Calculated properties

Si solute at the Σ9(114)[1-10] STGB in fcc Rh, substituting for Rh 1.7 Å from the boundary plane, one solute atom per 1.23 nm² | r²SCAN (remark: this method missed its lab check) | segregation energy from a substitutional site in bulk Rh (negative if bound): -0.31 eV